DFT results

When Cs16Ag7SrNd8Br48 in Fm-3m is calculated with HSEsol (remark: 4f levels left out), the theoretical band gap is 0.00 eV.

We ran DD-r2SCANH with spin-orbit coupling on rhombohedral NbKO3 in R3m, no. 160 and found that its theoretical band gap is 4.32 eV.

When K2Cu2SnTe4 in Ibam is calculated with r2SCAN+rVV10, the theoretical band gap is 0.48 eV.

We ran HSE06 hybrid DFT on TcSn7Ag16Te8S16 in Fmm2, no. 42 and found that its theoretical band gap is 1.05 eV.

We ran HSE06 hybrid DFT on Zn4TeS3 in P-43m and found that its theoretical band gap is 2.31 eV.

When ZrCaO3 in R-3, no. 148 is calculated with HSE06 hybrid DFT, the theoretical band gap is 6.53 eV.

When BiSc(BO3)2 in R-3 is calculated with G0W0 with spin-orbit coupling, the theoretical band gap is 5.21 eV.

When SnGeO4 in P-421m, no. 113 is calculated with HSE06 hybrid DFT, the theoretical band gap is 2.99 eV.